Computed values

In₂Cr₃O₁₂ (P2₁/c) by DFT-r2SCAN → bulk elastic modulus 23 GPa
Ta₃₂GaSe₇ (P4mm) by r2SCAN+rVV10 → average volume per atom 18.2 Å^3/atom
SrW₂O₇ (P1̄) by DFT-r2SCAN → magnetic moment 0.00 Bohr magnetons per atom
KInO2 (R-3m) by r2SCAN+rVV10 → calculated smallest direct band-gap energy E_g,dir 3.00 eV
Ga₂SiO₄F₂ (Pnma) by DFT-r2SCAN → average volume per atom 10.3 Å^3/atom
Ga5V4O16(PO4)·H2O (P1) by DD-RSH-CAM with spin-orbit coupling → calculated band gap 7.97 eV
NaTlF₄(101) surface (P4/mmm) by band alignment in G0W0 (on r2SCAN's bands) → ionization energy (G0W0) 10.87 eV, EA (G0W0, most stable surface) 5.75 eV
Ca₃SbBO₃(0001) surface (P6₃/mmc) by DFT-r2SCAN (remark: may be polar) → E_surf 1.15 J/m2
Au₃IrSb₄P₈F₄₈ (P1̄) by HSE06+D3 → calculated band gap 2.55 eV
Ti₄Ru₂RhBi₂ (I4/mmm) by DFT-r2SCAN → magnetic moment 0.00 Bohr magnetons per atom
KNa₂CaPd₆B₂ (P6/mmm) by DFT-r2SCAN → calculated band gap 0.00 eV
Mg11Cd6Zn12GeSe30 (P1), (1-33) surface by DFT-r2SCAN → E_surf 0.42 J/m2